DFT results

Mo at the Σ5 (210)[001] symmetric tilt grain boundary of Cu (fcc), 1.17 solute atoms per nm² by RPBE (remark: the same calculation in r2SCAN missed its lab check) => segregation energy from its most stable site in bulk Cu (negative if bound) (most stable site) -0.20 eV
C diffusion along the coincidence interface of Cu(111) with O-terminated α-quartz SiO2(0001), matched at 4:1 surface cells, rotated by 0°, SiO2 strained by 2.8% and 2.8% by PBEsol (remark: the same calculation in r2SCAN missed its lab check; an idealized interface) => segregation energy from its most stable site in bulk Cu (negative if bound) -0.95 eV
N diffusion along the coincidence interface of Cu(111) with N-terminated TiN(111), matched at 4:3 surface cells, rotated by 30°, TiN strained by -2.4% and -2.4% by PBEsol (remark: the same calculation in r2SCAN missed its lab check; an idealized interface) => segregation energy from its most stable site in bulk Cu (negative if bound) -0.05 eV
Cl diffusion along the coincidence interface of Cu(111) with N-terminated wurtzite AlN(000-1), matched at 13:9 surface cells, rotated by 13.9°, AlN strained by -2.2% and -2.2% by r2SCAN (remark: this method missed its lab check; an idealized interface; the cell's two interfaces act on each other across the thin layer) => segregation energy from its most stable site in bulk Cu (negative if bound) -1.58 eV